First-principles data

Within r2SCAN meta-GGA, BaSrTi2N4 (barium strontium titanium nitride) (P4mm, #99) is found to have a highest polar longitudinal frequency of 836 cm-1.
ZnCoON (P4/nmm) was studied in r²SCAN and HSE06, where its highest polar longitudinal frequency equals 732 cm-1.
SrAl2P2O8F2 (P2_12_12_1, #19) was studied in r2SCAN meta-GGA, where its highest polar longitudinal frequency equals 1186 cm-1.
intermetallic Na2AuBi (Cmcm, #63) was studied in r²SCAN and r²SCAN+rVV10, where its highest polar longitudinal frequency equals 189 cm-1.
LuMn2O5 (lutetium manganese oxide) (Pbam, #55) was studied in r²SCAN+U and HSE06, where its highest polar longitudinal frequency equals 741 cm-1.
Pb4(CO3)Cl6·H2O (P2_1/m, #11) was studied in r²SCAN and r²SCAN+rVV10, where its highest polar longitudinal frequency equals 3589 cm-1.
Co2ScSnO6 (cobalt scandium tin oxide) (R3, #146) was studied in r²SCAN+U and HSE06, where its highest polar longitudinal frequency equals 702 cm-1.
Sr2GeO4 (Pna21) was studied in r2SCAN meta-GGA, where its highest polar longitudinal frequency equals 819 cm-1.
Within r²SCAN and r²SCAN+rVV10, AgIn4AlTe8 (silver indium aluminum telluride) (P-42m, #111) is found to have a highest polar longitudinal frequency of 317 cm-1.
Within r2SCAN meta-GGA, MoMn2P12 (molybdenum manganese phosphide) (C2/c, #15) is found to have a highest polar longitudinal frequency of 531 cm-1.
Within r²SCAN+U and HSE06, FeCa2TeO6 (P-1, #2) is found to have a highest polar longitudinal frequency of 776 cm-1.
RbLuS2O8 (P2/c, #13) was studied in r2SCAN meta-GGA, where its highest polar longitudinal frequency equals 1300 cm-1.
ZrNF (R-3m) was studied in r2SCAN meta-GGA, where its highest polar longitudinal frequency equals 742 cm-1.
Within r2SCAN meta-GGA, InScTeO6 (P-31c, #163) is found to have a highest polar longitudinal frequency of 742 cm-1.
SrHfB2O6 (R-3, #148) was studied in r2SCAN meta-GGA, where its highest polar longitudinal frequency equals 1401 cm-1.
Within r2SCAN meta-GGA, BiAlO3 (bismuth aluminum oxide) (R3m, #160) is found to have a highest polar longitudinal frequency of 694 cm-1.
Within r²SCAN and r²SCAN+rVV10, Bi4Te3S3 (R3m, #160) is found to have a highest polar longitudinal frequency of 239 cm-1.
Zr2Se3S (Pmn21) was studied in r²SCAN and r²SCAN+rVV10, where its highest polar longitudinal frequency equals 311 cm-1.
MgInGaSe4 (I-4) was studied in r²SCAN and r²SCAN+rVV10, where its highest polar longitudinal frequency equals 311 cm-1.
Within r²SCAN and r²SCAN+rVV10, CuInSe2 (copper indium diselenide) (I-42m, #121) is found to have a highest polar longitudinal frequency of 306 cm-1.
stannite copper magnesium tin sulfide was studied in r2SCAN meta-GGA, where its highest polar longitudinal frequency equals 370 cm-1.
Within r²SCAN+U and HSE06, cubic cesium manganese fluoride (Pm-3m, #221) is found to have a highest polar longitudinal frequency of 402 cm-1.
Within r2SCAN meta-GGA, Cu2GaAlO4 (copper gallium aluminum oxide) (P-3m1, #164) is found to have a highest polar longitudinal frequency of 849 cm-1.
Within r2SCAN meta-GGA, Hf2CaTeO8 (Cmmm, #65) is found to have a highest polar longitudinal frequency of 813 cm-1.
baryte (barium sulfate) was studied in r2SCAN meta-GGA, where its highest polar longitudinal frequency equals 1236 cm-1.
Within r2SCAN meta-GGA, Ba2HfTiO6 (barium hafnium titanium oxide) (P4mm, #99) is found to have a highest polar longitudinal frequency of 761 cm-1.
GaMoO4 (gallium molybdenum oxide) (I4_1md, #109) was studied in r²SCAN+U and HSE06, where its highest polar longitudinal frequency equals 811 cm-1.
Within r²SCAN and r²SCAN+rVV10, vacancy-ordered double perovskite Cs2TeCl6 (Fm-3m) is found to have a highest polar longitudinal frequency of 290 cm-1.
MgCd2S3 (magnesium cadmium sulfide) (Imm2, #44) was studied in r2SCAN meta-GGA, where its highest polar longitudinal frequency equals 376 cm-1.
Within r2SCAN meta-GGA, ScF3 (R-3c) is found to have a highest polar longitudinal frequency of 671 cm-1.
MgZn2WN4 (magnesium zinc tungsten nitride) (I-42m, #121) was studied in r2SCAN meta-GGA, where its highest polar longitudinal frequency equals 839 cm-1.
Within r²SCAN and r²SCAN+rVV10, SnSrOSe (Pnma, #62) is found to have a highest polar longitudinal frequency of 597 cm-1.